cubic Cs2H6IrK (Fm-3m, No. 225), (110) surface plane, 12.4 Å thick | DFT-PBEsol | γ_surf: 0.32 J/m²
Ni3C (P6322), (11-20) surface, 6.8 Å film | DFT-HSE06 (remark: doubtful: it includes the strain energy of another functional's geometry) | γ_surf: 2.30 J/m²
orthorhombic GaTi2 (Cmcm, No. 63), (001) surface plane, 4.5 Å thick | mBEEF (remark: doubtful: it includes the strain energy of another functional's geometry) | γ_surf: 1.89 J/m²
FrAgS (Cmcm), (100) surface, 10.7 Å film | DFT-PBEsol | γ_surf: 0.15 J/m²
monoclinic GeRuSc2Si (C2/m, No. 12), (010) surface plane, 4.0 Å thick | DFT-HSE06 (remark: doubtful: it includes the strain energy of another functional's geometry) | γ_surf: 2.05 J/m²
orthorhombic S3SeSnTi (Imm2, No. 44), (110) surface plane, 5.0 Å thick | PET-OMat-S (machine-learned potential) | γ_surf: 0.22 J/m²
rhombohedral CCr2Zn (R-3m, No. 166), (11-20) surface plane, 8.4 Å thick | N12 (remark: doubtful: it includes the strain energy of another functional's geometry) | γ_surf: 3.10 J/m²
orthorhombic BiSb3Te6 (Imm2, No. 44), (100) surface plane, 6.5 Å thick | r2SCAN+SOC (remark: doubtful: it includes the strain energy of another functional's geometry) | γ_surf: 0.21 J/m²
monoclinic CuLa3O6 (P2/m, No. 10), (110) surface plane, 9.5 Å thick | DFT-r2SCAN | γ_surf: 0.80 J/m²
tetragonal MgY2 (P4/mmm, No. 123), (110) surface plane, 5.2 Å thick | DFT-PBEsol | γ_surf: 1.00 J/m²
tetragonal HfMg3Ni4 (P4/mmm, No. 123), (110) surface plane, 4.3 Å thick | HISS (remark: doubtful: it includes the strain energy of another functional's geometry) | γ_surf: 1.33 J/m²
tetragonal MoTaW (I4mm, No. 107), (110) surface plane, 13.5 Å thick | PET-OMAD-S (machine-learned potential) | γ_surf: 3.12 J/m²
trigonal BaCuO6Te (P312, No. 149), (11-20) surface plane, 10.3 Å thick | SG4 (remark: doubtful: it includes the strain energy of another functional's geometry) | γ_surf: 0.89 J/m²
tetragonal MoPdTa2 (P4/mmm, No. 123), (110) surface plane, 9.1 Å thick | r2SCAN+SOC | γ_surf: 2.34 J/m²
trigonal C3HfNb2 (P-3m1, No. 164), (10-10) surface plane, 5.5 Å thick | DFT-HSE06 (remark: doubtful: it includes the strain energy of another functional's geometry) | γ_surf: 3.87 J/m²
tetragonal RhRu4Sc5 (P4/mmm, No. 123), (101) surface plane, 9.3 Å thick | DFT-HSE06 (remark: doubtful: it includes the strain energy of another functional's geometry) | γ_surf: 2.37 J/m²
tetragonal FMnO3Sr2 (P4/nmm, No. 129), (100) surface plane, 7.6 Å thick | optB88-vdW (remark: not the ground state; doubtful: it includes the strain energy of another functional's geometry) | γ_surf: 0.93 J/m²
monoclinic B2Ba2MgS6 (C2/m, No. 12), (100) surface plane, 5.0 Å thick | DFT (LDA) (remark: doubtful: it includes the strain energy of another functional's geometry) | γ_surf: 0.58 J/m²
BaTiO3 (P21/m), (001) surface, 6.3 Å film | PET-OMat-S (machine-learned potential) | γ_surf: 0.32 J/m²
orthorhombic NNb3Si (Cmcm, No. 63), (110) surface plane, 12.5 Å thick | HISS (remark: doubtful: it includes the strain energy of another functional's geometry) | γ_surf: 2.64 J/m²
cubic Ba2SnZn (Fm-3m, No. 225), (110) surface plane, 5.8 Å thick | DFT-r2SCAN (remark: doubtful: it includes the strain energy of another functional's geometry) | γ_surf: 0.47 J/m²
tetragonal TiV2 (I4/mmm, No. 139), (110) surface plane, 6.4 Å thick | DFT-HSE06 (remark: doubtful: it includes the strain energy of another functional's geometry) | γ_surf: 2.48 J/m²
orthorhombic C3GeSi3Sn (Amm2, No. 38), (010) surface plane, 17.2 Å thick | optPBE-vdW (remark: doubtful: it includes the strain energy of another functional's geometry) | γ_surf: 1.37 J/m²
cubic PtScSn (F-43m, No. 216), (110) surface plane, 9.0 Å thick | BEEF-vdW | γ_surf: 1.17 J/m²
cubic AlFe2Mo (Fm-3m, No. 225), (110) surface plane, 6.1 Å thick | DFT-r2SCAN (remark: not the ground state; doubtful: it includes the strain energy of another functional's geometry) | γ_surf: 2.51 J/m²
Nb2Mo2CN3 (P2/m), (110) surface, 7.6 Å film | DFT-HSE06 (remark: doubtful: it includes the strain energy of another functional's geometry) | γ_surf: 2.55 J/m²
WMoSiGe3 (Cm), (010) surface, 8.2 Å film | DFT-PBEsol | γ_surf: 2.36 J/m²
MoCr4 (I4/m), (100) surface, 9.7 Å film | DFT-HSE06 (remark: doubtful: it includes the strain energy of another functional's geometry) | γ_surf: 3.64 J/m²
tetragonal Al2AuCu3 (I41/amd, No. 141), (001) surface plane, 11.5 Å thick | PET-OMat-S (machine-learned potential) | γ_surf: 1.52 J/m²
GaAlPSb (Cm), (010) surface, 6.1 Å film | DFT-HSE06 | γ_surf: 0.60 J/m²
trigonal Ba3PoSe2 (P-3m1, No. 164), (10-10) surface plane, 12.3 Å thick | PET-MAD-S 1.6 (machine-learned potential) | γ_surf: 0.83 J/m²
monoclinic Sc6SeTe2 (C2/m, No. 12), (010) surface plane, 7.6 Å thick | DFT-HSE06 (remark: doubtful: it includes the strain energy of another functional's geometry) | γ_surf: 1.14 J/m²